Calculated properties

Task: estimate the HSE06 result for Sr3Al in P4/mmm.
Answer: lowest ω_opt(Γ) (< 0 if imaginary) 55.61 cm⁻¹

Q: What does TM give for Ta2NbAl5 in #139?
A: The volume per atom is 16.0 Å³/atom.

Task: estimate the LDA result for ZrPdNi2Si4 in Pm (remark: doubtful: it includes the strain energy of another functional's geometry).
Answer: heat of formation -0.58 eV atom⁻¹

Q: What does LDA give for Nb6GaSn in #200 (cell parameters taken from Nb6GaGe)?
A: The density of states within about 0.2 eV of the Fermi energy is 1.441 states/eV per atom.

Q: What does PET-OMat-S+D3(BJ) (machine-learned potential) give for CaPS3 in #148 (remark: without LO-TO splitting)?
A: The highest optical phonon frequency at Γ is 566 cm⁻¹.

Q: What does HSE06 give for Pt3PbSb2 in #63?
A: The heat of formation is -0.50 eV atom⁻¹.

Task: estimate the Stillinger-Weber (force field) result for Cd5HgS4Se2 in P3m1.
Answer: Voigt–Reuss–Hill shear modulus 34.53 GPa, Hill Young's modulus E_H 86.74 GPa, C11 108.0 GPa, C12 37.19 GPa, C13 32.76 GPa and C33 111.5 GPa

Q: What does WC give for VFeAs2 in #26 (↑↑↓↓ spin order)?
A: The density of states within about 0.4 eV of the Fermi energy is 0.873 states/eV per atom, the maximum spin magnetic moment on a single atom is 1.157 μB and the energy referenced to the calculation started from parallel spins is 20.53 meV per Fe atom.

Q: What does PET-OMat-S (machine-learned potential) give for Na2PbI4 in #74?
A: The Voigt–Reuss–Hill shear modulus is 8.97 GPa, the Hill Young's modulus E_H is 22.37 GPa, the Poisson's ratio (Voigt–Reuss–Hill average) is 0.246, the longitudinal sound speed in the polycrystalline material is 2.424 km/s, the transverse wave speed c_T in a polycrystalline solid is 1.407 km/s and the elastic-constant Debye temperature T_D is 136.1 K.

Q: What does PBEsol give for Sn2CrTe2F2 in #115 (under biaxial strain of +4.5% in the (001) plane, other dimensions fixed) (remark: not the ground state)?
A: The density of states within about 0.4 eV of the Fermi energy is 0.589 states/eV per atom, the maximum spin magnetic moment on a single atom is 3.529 μB, the energy relative to the unstrained structure is 30.09 meV per atom and the mean in-plane normal stress in the tension-positive convention is 4.311 GPa.

Q: What does PET-MAD-S 1.6 (machine-learned potential) give for TaNb2W5 in #38?
A: The Voigt–Reuss–Hill shear modulus is 82.24 GPa, the Hill Young's modulus E_H is 215.4 GPa, the maximum phonon frequency at Γ (simulation cell) is 232.7 cm⁻¹, the ΔE vs. I4/mmm order is -1.496 meV per atom, the Poisson's ratio (Voigt–Reuss–Hill average) is 0.309 and the longitudinal sound speed in the polycrystalline material is 4.317 km/s.

Task: estimate the PET-OMat-S (machine-learned potential) result for Au3Cd4 in #139.
Answer: volume per atom 20.2 Å³/atom